According to RPBE on rescaled rev-vdW-DF2 geometries, migration of atomic fluorine out toward the Al-terminated (001) face of θ-phase CuAl$_2$ (subsurface (up to 2.15 Å deep) → surface, most stable site of each, for the weakest-bound F at 9.6 atoms/nm² (7/cell), others still adsorbed) (remark: not checked against measurements; the layer reconstructs the surface, and other reconstructions may be lower; a whole plane shifted sideways, so it may depend on the slab's size; metastable, as a structure with a displaced host atom lies lower; the saddle leads to a state with a displaced host atom) has an overall barrier (without zero-point energy) of 0.36 eV.

According to RPBE on rescaled rev-vdW-DF2 geometries, inward diffusion of F at the Al-terminated NiAl(100) surface (the most weakly bound atom of an adsorbed layer of 4.5 F atoms/nm² (3 per cell), with the others left on the surface, from its most stable site up to 2.15 Å deep to that 2.15 to 4.3 Å deep) (remark: not checked against measurements; metastable, as a structure with another adatom moved lies lower) has an overall barrier (without zero-point energy) of 0.97 eV.

According to RPBE on rescaled rev-vdW-DF2 geometries, inward diffusion of N at the Ru(10-11) surface (the most weakly bound atom of an adsorbed layer of 10.6 N atoms/nm² (7 per cell), with the others left on the surface, from its most stable site on the surface to that up to 2.15 Å deep) (remark: not checked against measurements; metastable, as a structure with two adatoms bonded lies lower; the highest saddle may be that of a move along the surface) has an overall barrier (without zero-point energy) of 1.40 eV.

According to BEEF-vdW on rescaled rev-vdW-DF2 geometries, F out-diffusion at the Si-terminated hex-MoSi$_2$(10$\bar{1}$1) surface (9.8 fluorine adatoms per square nanometer (7 per cell), all left on the surface but the most weakly bound, which reaches its best buried site no deeper than 2.15 Å from its best site 2.15 to 4.3 Å down) (remark: not checked against measurements; metastable, as a structure with a displaced host atom lies lower) has an overall barrier (without zero-point energy) of 0.57 eV.